CdS4Se2Zn5 in P3m1; Stillinger-Weber (force field); G_Hill 33.69 GPa; polycrystalline Young's modulus (Hill) 88.71 GPa; c11 125.1 GPa; c12 56.47 GPa; c13 56.20 GPa; c33 138.3 GPa
BrCsF3OTa in P1; rVV10; G_Hill 8.64 GPa; polycrystalline Young's modulus (Hill) 22.37 GPa; Poisson's ratio (Hill) 0.294; longitudinal wave velocity of the polycrystalline aggregate 2.439 km/s; shear sound speed (polycrystalline) 1.317 km/s
Hf3Zr3C in P1; PET-MAD-S 1.6 (machine-learned potential); G_Hill 58.02 GPa; polycrystalline Young's modulus (Hill) 144.1 GPa; maximum zone-centre phonon frequency ω_max of the modelled cell 523.7 cm^-1; enthalpy of mixing ΔH_mix from the P-31m end members Hf6C and Zr6C -0.077 meV per atom; Poisson's ratio (Hill) 0.242; longitudinal wave velocity of the polycrystalline aggregate 4.259 km/s
Ag4CaNi in P-6m2; SevenNet-0 (machine-learned potential); G_Hill 23.09 GPa; polycrystalline Young's modulus (Hill) 62.98 GPa; c11 102.4 GPa; c12 59.66 GPa; c13 58.41 GPa; c33 144.2 GPa
AsMoP in C2/m; PET-MAD-S 1.6 (machine-learned potential); G_Hill 92.32 GPa; polycrystalline Young's modulus (Hill) 225.2 GPa; Poisson's ratio (Hill) 0.220; longitudinal wave velocity of the polycrystalline aggregate 6.065 km/s; shear sound speed (polycrystalline) 3.634 km/s; Debye temperature ΘD from the average sound velocity 475.2 K
Hf4InRh in P4/mmm; PET-MAD-S 1.6 (machine-learned potential); G_Hill 43.87 GPa; polycrystalline Young's modulus (Hill) 115.4 GPa; c11 164.5 GPa; c12 57.25 GPa; c13 94.19 GPa; c33 116.9 GPa
Cs3InCl6 in R-3; Hartree-Fock; G_Hill 2.95 GPa; polycrystalline Young's modulus (Hill) 8.16 GPa; c11 19.21 GPa; c12 10.08 GPa; c13 7.30 GPa; c33 17.14 GPa
CaMgSi in Pnma; r2SCAN; G_Hill 44.03 GPa; polycrystalline Young's modulus (Hill) 103.8 GPa; Poisson's ratio (Hill) 0.178; longitudinal wave velocity of the polycrystalline aggregate 7.076 km/s; shear sound speed (polycrystalline) 4.427 km/s
SiC in Pnnm; PBEsol; G_Hill 157.7 GPa; polycrystalline Young's modulus (Hill) 377.0 GPa; Poisson's ratio (Hill) 0.195; HV (empirical estimate) 23.82 GPa; longitudinal wave velocity of the polycrystalline aggregate 11.64 km/s; shear sound speed (polycrystalline) 7.162 km/s; vs experiment: SiC (P63mc): longitudinal speed of sound = 12.03 km/s (ceramic, pressureless sintered Regular Hexoloy, residual porosity, density 3.152 g/cm3, ultrasonic); SiC (phase not stated): shear modulus = 192 GPa (ceramic, armour-grade tile, density 3.154 g/cm3, ultrasonic), Young's modulus = 400 GPa (fibre), Poisson's ratio = 0.17 (ceramic grade SiC-1), Vickers hardness = 2600 kgf/mm², transverse speed of sound = 7.54 km/s (ceramic, armour-grade tile, density 3.152 g/cm3, ultrasonic)
Cu2O4Sc in I4_1/a; MACE-MPA-0 (machine-learned potential); G_Hill 62.15 GPa; polycrystalline Young's modulus (Hill) 166.0 GPa; c11 256.1 GPa; c12 123.1 GPa; c13 108.0 GPa; c33 330.6 GPa
CaMgS2O8 in R-3; PET-MAD-S 1.6+D3(BJ) (machine-learned potential); G_Hill 43.11 GPa; polycrystalline Young's modulus (Hill) 109.3 GPa; c11 149.3 GPa; c12 62.12 GPa; c13 46.19 GPa; c33 110.2 GPa
Hg5SSe4 in R3m; PET-OMat-S (machine-learned potential); G_Hill 15.07 GPa; polycrystalline Young's modulus (Hill) 40.39 GPa; c11 68.34 GPa; c12 31.85 GPa; c13 27.19 GPa; c33 70.71 GPa
CaP4 in P21/c; PET-OMAD-S (machine-learned potential); G_Hill 22.82 GPa; polycrystalline Young's modulus (Hill) 59.43 GPa; Poisson's ratio (Hill) 0.302; longitudinal wave velocity of the polycrystalline aggregate 5.761 km/s; shear sound speed (polycrystalline) 3.067 km/s; Debye temperature ΘD from the average sound velocity 361.7 K
LaFI2 in P63/mmc; PET-MAD-S 1.6+D3(BJ) (machine-learned potential); G_Hill 12.11 GPa; polycrystalline Young's modulus (Hill) 31.23 GPa; c11 69.90 GPa; c12 34.60 GPa; c13 7.39 GPa; c33 25.20 GPa
ordered Cd0.5Hg0.25Zn0.25Se in P-4m2; PET-OMAD-S (machine-learned potential); G_Hill 17.14 GPa; polycrystalline Young's modulus (Hill) 46.44 GPa; c11 80.61 GPa; c12 31.00 GPa; c13 47.28 GPa; c33 68.14 GPa
rhombohedral β-CCuNS; r2SCAN; G_Hill 16.42 GPa; polycrystalline Young's modulus (Hill) 44.64 GPa; c11 57.39 GPa; c12 33.51 GPa; c13 34.71 GPa